Computed values

Cs3HgMn2Cl9 (R-3m) by r²SCAN+U+rVV10 -> DOS effective mass m_d* of the conduction band 0.67 m_0, electron effective density of states (Nc) at 300 K 1.4e+19 cm^-3, gap to the next-higher conduction band in the same spin channel 1.71 eV, hole eff. mass 5.1 m_0, density of states effective mass of holes 11 m_0, effective density of states in the valence band at 300 K 9.4e+20 cm^-3
CdMg3O4 (Pmn2_1, orthorhombic) by DFT-r2SCAN -> DOS effective mass m_d* of the conduction band 0.34 m_0, electron effective density of states (Nc) at 300 K 5e+18 cm^-3, energy offset of the second conduction band from the first 3.08 eV, hole eff. mass 2.7 m_0, density of states effective mass of holes 7.5 m_0, effective density of states in the valence band at 300 K 5.1e+20 cm^-3
Na3PaTe6V2 (C2/m, monoclinic) by r²SCAN+rVV10 -> DOS effective mass m_d* of the conduction band 16 m_0, electron effective density of states (Nc) at 300 K 1.5e+21 cm^-3, gap to the next-higher conduction band in the same spin channel 0.18 eV, absolute energy difference between the majority- and minority-spin conduction band edges 0.30 eV, hole eff. mass 10 m_0, density of states effective mass of holes 8.8 m_0
CeCl2LaO2 (P4mm, tetragonal) by r²SCAN+U -> DOS effective mass m_d* of the conduction band 1.2 m_0, electron effective density of states (Nc) at 300 K 3.2e+19 cm^-3, gap to the next-higher conduction band in the same spin channel 0.34 eV, absolute energy difference between the majority- and minority-spin conduction band edges 0.37 eV, hole eff. mass 30 m_0, density of states effective mass of holes 11 m_0
NaNbTe2 (P6_3/mmc, hexagonal) by r²SCAN+rVV10 -> DOS effective mass m_d* of the conduction band 1.9 m_0, electron effective density of states (Nc) at 300 K 6.4e+19 cm^-3, energy offset of the second conduction band from the first 0.45 eV, hole eff. mass 0.82 m_0, density of states effective mass of holes 1.0 m_0, effective density of states in the valence band at 300 K 2.5e+19 cm^-3
AlCs5H8 (I-4, tetragonal) by r²SCAN+rVV10 -> DOS effective mass m_d* of the conduction band 2.6 m_0, electron effective density of states (Nc) at 300 K 1e+20 cm^-3, energy offset of the second conduction band from the first 0.38 eV, hole eff. mass 8.5 m_0, density of states effective mass of holes 13 m_0, effective density of states in the valence band at 300 K 1.2e+21 cm^-3
In10PtS10 (Pbam, orthorhombic) by r²SCAN+rVV10 -> DOS effective mass m_d* of the conduction band 0.20 m_0, electron effective density of states (Nc) at 300 K 2.3e+18 cm^-3, energy offset of the second conduction band from the first 0.69 eV, hole eff. mass 1.1 m_0, density of states effective mass of holes 1.1 m_0, effective density of states in the valence band at 300 K 2.7e+19 cm^-3
Na2O2STi (C2/c, monoclinic) by DFT-r2SCAN -> DOS effective mass m_d* of the conduction band 3.3 m_0, electron effective density of states (Nc) at 300 K 1.5e+20 cm^-3, energy offset of the second conduction band from the first 0.17 eV, hole eff. mass 1.9 m_0, density of states effective mass of holes 4.8 m_0, effective density of states in the valence band at 300 K 2.7e+20 cm^-3
H9K2Mn (P-62m, hexagonal) by DFT-r2SCAN -> DOS effective mass m_d* of the conduction band 7.4 m_0, electron effective density of states (Nc) at 300 K 5.1e+20 cm^-3, energy offset of the second conduction band from the first 0.00 eV, hole eff. mass 6.3 m_0, density of states effective mass of holes 5.7 m_0, effective density of states in the valence band at 300 K 3.4e+20 cm^-3
Au2BaO8Sr4 (I4/mmm, tetragonal) by DFT-r2SCAN -> DOS effective mass m_d* of the conduction band 0.60 m_0, electron effective density of states (Nc) at 300 K 1.2e+19 cm^-3, energy offset of the second conduction band from the first 1.28 eV, hole eff. mass 1.7 m_0, density of states effective mass of holes 1.8 m_0, effective density of states in the valence band at 300 K 5.8e+19 cm^-3
Br6Na2TlY (R3, rhombohedral) by r²SCAN+rVV10 -> DOS effective mass m_d* of the conduction band 9.0 m_0, electron effective density of states (Nc) at 300 K 6.8e+20 cm^-3, energy offset of the second conduction band from the first 0.01 eV, hole eff. mass 3.7 m_0, density of states effective mass of holes 8.2 m_0, effective density of states in the valence band at 300 K 5.9e+20 cm^-3
AgF4NaO4V2 (P2/c, monoclinic) by DFT-r2SCAN -> DOS effective mass m_d* of the conduction band 18 m_0, electron effective density of states (Nc) at 300 K 1.9e+21 cm^-3, energy offset of the second conduction band from the first 0.00 eV, hole eff. mass 23 m_0, density of states effective mass of holes 27 m_0, effective density of states in the valence band at 300 K 3.6e+21 cm^-3